Computed values

optB88-vdW run on TaNb2Al (P4/mmm) finished: density of states within about 0.2 eV of the Fermi level = 0.659 states/eV per atom
PBEsol+SOC run on SrNi2Sb2 (P-3m1) finished: density of states within about 0.2 eV of the Fermi level = 0.623 states/eV per atom
HISS run on NbVB8 (C2/m) finished: density of states within about 0.2 eV of the Fermi level = 0.252 states/eV per atom
rev-vdW-DF2 run on CdLa2 (Cmcm) finished: density of states within about 0.2 eV of the Fermi level = 1.034 states/eV per atom
rVV10 run on monoclinic V3S3SeTe2 (Cm), on the lattice of Mo3S3SeTe2 finished: density of states within about 0.2 eV of the Fermi level = 0.444 states/eV per atom, spin polarisation near the Fermi level = -44.04 %, largest spin moment on one atom = 0.777 μB
mBEEF run on NiAuBi3 (P21/m), +2.25% shear strain between [010] and [001] finished: density of states within about 0.2 eV of the Fermi level = 0.435 states/eV per atom
vdW-DF3-opt1 run on cubic WBaF6 (Fm-3m), +2% uniaxial strain along [001], other dimensions held (remark: doubtful: the average over energy may be far from the value at the Fermi level itself, and can even change the other way) finished: density of states within about 0.2 eV of the Fermi level = 1.946 states/eV per atom
DFT (LDA) run on tetragonal GaAuMg2Sr (I4mm) finished: density of states within about 0.2 eV of the Fermi level = 0.640 states/eV per atom